DFT results

Compound & Symmetry & System & Functional & Remark & Result \\
\hline
RuIrGaAl & #99 & (110) slab, 4.2 Å thick layer & DFT (PBEsol) & - & E$_{surf}$ 2.3 J/m^2 \\
TaNbC & #156 & (11-20) slab, 4.7 Å thick layer & DFT (PBE) & - & E$_{surf}$ 3.2 J/m^2 \\
SiSn & #8 & - & vdW-DF-C09 & - & volume 27 Å³ per atom \\
C40 TaSi$_{2}$ & #180 & (0001) slab, 8.8 Å thick layer & DFT (PBEsol) & doubtful: it includes the strain energy of another functional's geometry & E$_{surf}$ 2.7 J/m^2 \\